First-principles data

NbVS<sub>4</sub> (Cmmm, orthorhombic), at 4 GPa by PBEsol -> longest distance from Nb to its first shell of neighbours 2.445 Å, change in volume -3.208 %
HfZrNb2N4 (Pmm2) by r2SCAN -> longest distance from Nb to its first shell of neighbours 2.252 Å